[r2SCAN+rVV10] Br adsorbed on clean Ag(111), coverage 4.6 nm⁻², reaction 1/2 Br2(g) → Br(surface), 0.86 nm² slab cell (remark: this method missed its lab check): ΔEr averaged over coverage from 0 to this value = -1.97 eV, mean differential reaction energy over the coverage step from 3.5 per nm² to this coverage = -1.99 eV
[r2SCAN+rVV10] N adsorbed on clean Al(100), coverage 0.8 nm⁻², reaction N(g) → N(surface), 1.27 nm² slab cell (remark: this method missed its lab check; a rebuilt layer, which a real surface needn't reach): ΔEr averaged over coverage from 0 to this value = -5.99 eV
[RPBE//r2SCAN+rVV10] Cl adsorbed on clean Pd(111), coverage 3.8 nm⁻², reaction Cl(g) → Cl(surface), 0.79 nm² slab cell (remark: r2SCAN+rVV10 missed its lab check; its electronic state is in doubt; r2SCAN+rVV10's magnetism here may be an artefact): ΔEr averaged over coverage from 0 to this value = -2.57 eV
[r2SCAN+rVV10] clean NbN(100) surface after uptake of 7.7 H atoms/nm², reaction 1/2 H2(g) → H(surface), 0.78 nm² slab cell (remark: not checked against measurements; a rebuilt layer, which a real surface needn't reach): ΔEr averaged over coverage from 0 to this value = -0.10 eV, mean differential reaction energy over the coverage step from 5.2 per nm² to this coverage = -0.17 eV
[rev-vdW-DF2//r2SCAN+rVV10] Br adsorbed on clean Rh(111), coverage 5.4 nm⁻², reaction 1/2 Br2(g) → Br(surface), 0.75 nm² slab cell (remark: r2SCAN+rVV10 missed its lab check; r2SCAN+rVV10's magnetism here may be an artefact): ΔEr averaged over coverage from 0 to this value = -2.08 eV, mean differential reaction energy over the coverage step from 4.0 per nm² to this coverage = -2.00 eV
[r2SCAN+rVV10] clean HfN(100) surface after uptake of 4.9 F atoms/nm², reaction 1/2 F2(g) → F(surface), 0.81 nm² slab cell (remark: not checked against measurements; r2SCAN+rVV10's magnetism here may be an artefact): ΔEr averaged over coverage from 0 to this value = -5.50 eV, mean differential reaction energy over the coverage step from 2.5 per nm² to this coverage = -5.47 eV
[r2SCAN+rVV10] F adsorbed on clean Ru(101̄0), coverage 26.2 nm⁻², reaction F(g) → F(surface), 0.92 nm² slab cell (remark: this method missed its lab check; a rebuilt layer, which a real surface needn't reach; its electronic state is in doubt; r2SCAN+rVV10's magnetism here may be an artefact): ΔEr averaged over coverage from 0 to this value = -3.56 eV
[RPBE//r2SCAN+rVV10] initially bare Cu(100), after adsorbing 7.9 F per nm², reaction HF(g) → F(surface) + 1/2 H2(g), 1.01 nm² cell (remark: r2SCAN+rVV10 missed its lab check): ΔEr averaged over coverage from 0 to this value = 0.13 eV
[r2SCAN+rVV10] S-substituted MgO(100) (2.8 O per nm² replaced, starting from the bare surface), reaction O(surface) + 1/2 S2(g) → S(surface) + 1/2 O2(g), 1.41 nm² slab cell (remark: not checked against measurements): ΔEr averaged over coverage from 0 to this value = 2.00 eV
[rev-vdW-DF2//r2SCAN+rVV10] initially bare rutile TiO2(110), after adsorbing 7.8 HBr per nm², reaction HBr(g) → HBr(surface, split or whole), 1.15 nm² cell (remark: not checked against measurements; a rebuilt layer, which a real surface needn't reach; sensitive to the slab's thickness): ΔEr averaged over coverage from 0 to this value = -0.74 eV, mean differential reaction energy over the coverage step from 5.2 per nm² to this coverage = -0.28 eV
[RPBE//r2SCAN+rVV10] rearranged form of fluorinated β-Ga2O3(010), with terminal F and bridging F, after replacing 0.7 O per nm² by 2 F each, reaction O(surface) + F2(g) → 2 F(surface) + 1/2 O2(g), 1.37 nm² cell (remark: not checked against measurements; a rebuilt layer, which a real surface needn't reach): ΔEr averaged over coverage from 0 to this value = -4.06 eV
[r2SCAN+rVV10] initially adsorbate-free 4H-SiC(112̄0) bearing 7.5 adsorbed HF per nm², reaction HF(g) → HF(surface, split or whole), 1.07 nm² slab cell (remark: this method missed its lab check on metals): ΔEr averaged over coverage from 0 to this value = -4.10 eV, mean differential reaction energy over the coverage step from 3.7 per nm² to this coverage = -4.09 eV